Compound, Symmetry, Theory, Calculated band gap [eV]
ZrRhAl, P-62m, DFT-HSE06, 0.00